[HSE06 on r2SCAN geometries] amorphous InGaZnO4 cooled from the melt at 3 K/ps, Ga atom (bonded to 4 O at 1.84 to 1.87 Å), quenched, defect-free, sample ID 3 (remark: such values missed their lab check; a learned potential made the glass; the sign means little, as η is near 1): ⁷¹Ga C_Q = -15.0 MHz
[DFT-HSE06] NaAlGe in P4/nmm, cell and coordinates from the r²SCAN meta-GGA: average Fermi velocity = 4.80 ×10⁵ m/s
[LC-ωPBE-D3(BJ)/SMD//B3LYP-D4] Ge-Ge bond oxidation by aqueous peracetic acid (Ge cluster model GeF3-GeH3), 1 M etchant, +3 explicit H2O, multi-step oxidation (remark: this method missed its lab check): ΔG of the reactant complex vs. separated reactants (25 °C) = 30.0 kJ mol⁻¹, Gibbs energy change ΔG at 25 °C on going from the separate reactants to the first transition state (in which Ge–O forms, Ge–Ge breaks and H is transferred) = 34.5 kJ mol⁻¹, Gibbs energy of the first intermediate relative to the separated reactants (with the bond broken and nothing in its place, 25 °C) = 34.4 kJ/mol, free energy of INT2 (bond broken, no replacement group bound) with respect to the isolated reactants at 25 °C = 35.5 kJ mol⁻¹, Gibbs energy of the third intermediate relative to the separated reactants (with the bond broken and nothing in its place, 25 °C) = 31.2 kJ/mol, Gibbs energy of the fourth transition state relative to the separated reactants (Ge-O forms, Ge-O breaks, O-O breaks and H transfer, 25 °C) = 113.9 kJ/mol
[DFT-r2SCAN] 4H-SiC, defect pair of an interstitial H atom and a substitutional Sc impurity at the Si site, 4H polytype, charge -2, Cs symmetry, local vibrational mode: the 3rd highest of 3: mode kinetic energy fraction on the defect H = 0.90, kinetic energy fraction of the mode localized on the larger contributor of the 2 C neighbors at 2.24 Å from the defect H = 0.03, fraction of the mode's kinetic energy on a C atom 2.24 Å from the defect's H atom (smaller fraction of 2 such atoms) = 0.03, polar angle θ of the displacement relative to c (defect H) = 90 degrees
[r2SCAN+rVV10] Sc-doped wurtzite GaN with Sc on 16.7% of cation sites, confined to alternate (0001) planes, no external stress, supercell composition Ga40Sc8N48 (remark: not checked against measurements): static dielectric constant perpendicular to c at fixed strain = 10.22, clamped static relative permittivity along the c axis = 11.42
[r2SCAN on r2SCAN+rVV10 geometries] Mo(110), with half a layer of O in threefold hollows (2×1), surface Mo atom (bonded to O and 10 Mo, and to 2 C of the adsorbate; 0.9 Å below the adsorbate-free surface's top heavy atom) beside intact adsorbed RuCpEt(CO)2, coverage 0.89 per nm²: ground-state QTAIM charge of Mo = 0.78 e, atoms-in-molecules (AIM) charge on Mo with the core vacancy present and its charge counted = 0.31 e
[rev-vdW-DF2] atomic Co adsorbed on Co/Si-terminated CoSi(100) precovered with 12.8 Si per nm², surface cell area 1.56 nm² (remark: the surface itself rearranges; the layer rearranges into a higher form than its reference, and a lower one may exist): shortest Co-Si distance (adsorbate Co, surface Si) = 2.22 Å
[CCSD(T)//ωB97X-D3(BJ)] gas-phase ion-pair formation e⁻ + NHSiMe3 → (CH3)2SiNH⁺ + CH3⁻ + e⁻, parent molecule: trimethylsilylaminyl radical (remark: not checked against measurements): minimum energy thermochemically required for the reaction at 0 K = 10.08 eV
[transition-state theory on r2SCAN+rVV10] amorphous Al2O3, reaction Al-O + H2O → Al-OH + H-O of one molecule with one Al-O bond, at one 1.83 Å bond picked for a low transition state and for a low product, with the attacked Al bonded to 5 O, and the leaving O to 3 Al at angles of 118° and 148° to the bond (remark: not checked against measurements; a learned potential made the glass; other bonds change too; may be several orders of magnitude too high; the search is unsure in glasses with a metal; includes a lasting rearrangement of the glass; no tunnelling or back reaction): log10 of the reaction rate per bond in s⁻¹ at 25 °C, in equilibrium with the gas at 1 bar = 11.4
[HISS] beta-Si3N4, substitutional Mg impurity at the Si site, total spin moment of 1 μB in the -1 charge state and 0 μB in the -2 charge state (remark: such values missed their lab check): vertical emission energy for radiative electron capture at charge state -1 = 3.68 eV, E_abs for electron photoemission to the conduction band from q = -2 (vertical) = 5.69 eV, vertical photoluminescence energy for hole capture at charge -2 = 0.94 eV, E_abs for hole photoemission to the valence band from q = -1 (vertical) = 2.95 eV
[DFT-r2SCAN] monoclinic HfO2 in P21/c, interstitial Co atom, total spin moment of 1 μB in the 0 charge state and 0 μB in the -1 charge state (remark: the host also self-traps holes; such values missed their lab check): PL FWHM (0 K, hole capture, initial charge -1) = 0.46 eV
[r2SCAN+rVV10] anatase TiO2 supercell of 8 formula units with 2 Ti replaced by Bi and 1 O vacancy, lowest-energy configuration in the search, zero-stress geometry, symmetry P-1 (remark: not checked against measurements; the anatase cell is probably only metastable): average Bi–ligand bond length = 2.232 Å, effective coordination number of Bi = 4.7, average Ti–ligand bond length = 1.924 Å, effective coordination number of Ti = 5.4
[transition-state theory on optB88-vdW//r2SCAN+rVV10 (no better than guessing on published processes)] bare TiN(100) versus amorphous Si3N4 with 4.3 NH2 and 4.3 NH per nm², initial uptake of MoF6 after the inhibitor butanethiol (100 Pa; a full layer wherever it stays), precursor at 10 Pa (remark: r2SCAN+rVV10 missed its lab check on sticking probabilities; first steps on ideal surfaces, not a film's selectivity; one patch of a glass that a learned potential made; the limits are for a further step that takes 1 s or no time; the slab has a lower form; this approach missed its lab check on selectivity; uptake on TiN(100) is rough): log₁₀ of uptake rate on TiN(100) over Si3N4 (lower limit, 550 °C) = -10.8, upper limit of the common logarithm of the ratio of the uptake rate on the (100) surface of TiN to that on Si3N4 at 550 °C = -7.5
[RPBE//r2SCAN+rVV10] ScF3(100) (5-fold-coordinated site), reaction Sc(OCH3)* + F* + CH3OH(g) → Sc(OCH3)2* + HF(g) at a top Sc atom (originally bonded to 5 F), 1.62 nm² surface cell (remark: not checked against measurements): ΔE of ligand uptake = 0.92 eV
[B3LYP-D4/C-PCM] intermediate in the aqueous cleavage of the Si-O bond of Si(OSiH3)2(CH3)-OSiH3 (a cluster model of a low-k organosilicate) by water (helped by F⁻), 3 further explicit waters, etchant at 1 mol/L, associative path; at this point: adduct: Si(central)–O(leaving) bond length = 1.665 Å
[transition-state theory on r2SCAN+rVV10 (no better than guessing on published processes)] bare (100) face of TiN vs. amorphous SiO2 with 4.1 OH per nm², initial uptake of GaCl3 with no inhibitor, gas-phase precursor at a pressure of 10 Pa (remark: this method missed its lab check on sticking probabilities; first steps on ideal surfaces, not a film's selectivity; one patch of a glass that a learned potential made; the slab has a lower form; this approach missed its lab check on selectivity; uptake on TiN(100) may be too high): log₁₀ of the uptake selectivity ratio, TiN(100) over SiO2, at 150 °C = 0.0, log₁₀ of the uptake selectivity ratio, TiN(100) over SiO2, at 250 °C = 0.1, log₁₀ of the uptake selectivity ratio, TiN(100) over SiO2, at 350 °C = 0.4
[r2SCAN-D4//ωB97X-D3(BJ)] the gas-phase dissociative ionization e⁻ + Zn(SiCl3)Cl → Zn(SiCl3)⁺ + Cl + 2 e⁻ (remark: not checked against measurements): minimum energy thermochemically required for the reaction at 0 K = 11.83 eV
[r2SCAN+rVV10] Sn(OMe)4 adsorbed on α-cristobalite SiO2(101) with 4.9 single silanols per nm², molecular adsorbate, areal density 0.61 nm⁻²: Bader net charge on the adsorbed molecule or its fragments = 0.00 e, vacuum energy level shift on adsorption = -0.22 eV
[ωB97M-V//ωB97X-D3(BJ)] appearance of Cl⁺ from gaseous ICl2 under electron impact (co-products: ICl + 2 e⁻) (remark: not checked against measurements): minimum energy thermochemically required for the reaction at 0 K = 13.81 eV
[r2SCAN+rVV10//rev-vdW-DF2] the reaction cyclo[CH(SiH2)CHCHCHCH]* → (Cp)* + SiH2* on Si-terminated TiSi(210) (axes b < c < a) (remark: the same calculation in rev-vdW-DF2 missed its lab check; the saddle is mainly another motion than the bond's breaking): intrinsic activation energy of the surface step, from the adsorbed reactant = 0.63 eV
[r2SCAN + spin-orbit coupling + Boltzmann transport with a constant mean free path] LuNiBC in P4/nmm, r2SCAN structure (remark: the same calculation in r2SCAN missed its lab check): 295 K Hall concentration (unsigned, from the mean Hall coefficient) = 1.63 ×10²² cm⁻³, Hall mobility per nanometre of carrier mean free path (T = 295 K) = 1.62 cm²/Vs
[PBE0-D3(BJ)//ωB97X-D3(BJ)] gas-phase dissociative electron attachment e⁻ + SiMe(OH)3 → Si(OH)3⁻ + CH3 (remark: not checked against measurements): minimum energy thermochemically required for the reaction at 0 K = 2.79 eV
[ωB97M-V//ωB97X-D3(BJ)] gas-phase dissociative ionization e⁻ + Ge(allyl)2 → Ge(allyl)⁺ + allyl + 2 e⁻ (remark: not checked against measurements): minimum energy thermochemically required for the reaction at 0 K = 8.57 eV
[r2SCAN+rVV10] La-doped tetragonal (P42/nmc) ZrO2 with La on 12.5% of cation sites and compensating vacancies on 3.12% of O sites, epitaxial constraint: polar phase (001), biaxial strain 0%, orientation of lowest energy for this phase, 1 SQS, Zr28La4O62 (remark: not checked against measurements; the tetragonal cell is distorted, and is tetragonal only on average): shortest pseudocubic lattice parameter = 5.140 Å, pseudocubic lattice parameter b_pc, with a_pc ≤ b_pc ≤ c_pc = 5.147 Å, largest of the three pseudocubic cell lengths = 5.275 Å
[PBE0-D3(BJ)] gas-phase reaction ZrCp(NMe2)3 + H2O → Zr(NMe2)3(OH) + CpH (remark: not checked against measurements): ΔH_rxn at 298 K = 27.7 kJ mol⁻¹, reaction entropy at 298 K and 1 bar = 66 J/(mol K)
[optB86b-vdW on r2SCAN geometries] TaC in Fm-3m, Pt diffusion by exchange with a vacancy, substitutional on the C site, paired with V_C (remark: the same calculation in r2SCAN missed its lab check): activation energy of diffusion at a fixed vacancy concentration = 3.24 eV
[vdW-DF2] EtCOOH adsorbed on bare RuO2(110), molecular adsorbate, areal density 0.85 nm⁻² (remark: the same calculation in r2SCAN+rVV10 missed its lab check; at best metastable, as a reacted form is lower in r2SCAN+rVV10): adsorption energy (negative if bound) = -1.50 eV
[HSE06 + transition-state theory with a kT/h prefactor] Si dangling bond with two C back-bonds and one N back-bond near the nitridated SiO₂/4H-SiC(112̄0) interface, 0.6 Å into the 4H-SiC from interface 2, total charge +1, reaction: Si-H + H on an anion → bare Si + H2 (remark: one path at one site in one model; the reactants have a lower arrangement; this method missed its lab check): log₁₀ of the forward reaction rate (s⁻¹) including zero-point energy at 125 °C = 6.9, log₁₀ of the forward reaction rate (s⁻¹) including zero-point energy at 400 °C = 9.6
[r2SCAN+rVV10] atomic Cl adsorbed on bare hexagonal La2O3(0001), 0.83/nm² coverage: deformation energy of the surface = 2.27 eV, interaction term of the adsorption energy, with adsorbate and surface in their deformed geometries = -4.17 eV, nonlocal dispersion component of E_ads = -0.11 eV, ΔZPE_ads = 0.02 eV, highest adsorbate harmonic frequency = 193 cm⁻¹
[DFT-r2SCAN] amorphous In-Zn mixed oxide with a molar In-to-Zn ratio of 1:1, O atom (bonded to 3 In and 1 Zn; 2.43 Å from the defect) at an O vacancy holding one H (charge -1; as H on metal; the missing O was bonded to 3 In and 1 Zn; nearest metals In at 1.7 Å, In at 2.3 Å, In at 2.5 Å, In at 2.5 Å and Zn at 3.5 Å) (remark: such values missed their lab check; a learned potential made the glass; it may ionize in a larger cell; metals trap two of the electrons, and in HSE06 such forms are almost never as stable as charge +1): ¹⁷O NMR quadrupolar coupling parameter C_Q = -1.40 MHz, EFG tensor asymmetry = 0.37
[DD-PBE0] interstitial O in amorphous In-Ga oxide (In:Ga = 1:2), at a site where it rests at charge 0 as a peroxide ion, with O bonded to Ga at 1.95 Å, In at 2.31 Å, In at 2.54 Å, and O bonded to In at 2.19 Å, In at 2.22 Å, In at 2.49 Å (remark: a learned potential made the glass; not checked against measurements, and a related check on crystals missed; a single hole may be bound too weakly; one site in one model): trap depth E_c − E_t (-1/0) = 1.88 eV, trap depth E_c − E_t (-2/-1) = 1.82 eV, trap level E_t − E_v (-1/0) = 2.04 eV, trap level E_t − E_v (-2/-1) = 2.10 eV
[B2GP-PLYP-D3(BJ)//ωB97X-D3(BJ)] reaction TiOF(g) + e⁻ → TiF⁺(g) + O(g) + 2e⁻ (remark: not checked against measurements): minimum energy thermochemically required for the reaction at 0 K = 13.84 eV